Simulation summary

Formula	Symmetry	Functional	Enthalpy of formation [eV atom⁻¹]
Ca2IrPdAl4	Amm2	DFT-r2SCAN	-0.7